Computed values

Crystal  Space group  Functional  Remark  Result
HfN on nitride planes Al·Al·Al·Al·Al·Al·Al·Al·Al·Al on GaN at −2% strain, Al in channel plane 6  -  Ours   (LDA)  planes in order from the GaN  minimum nitride-plane buckling Δz_min 0.57 Å; 2D electron gas depth 13.1 Å; subband level spacing ΔE_sub 0.180 eV
Co7Al8  P4/m  BEEF-vdW  -  crystal density 5.83 g/cm³; N(EF) 0.43 per eV per atom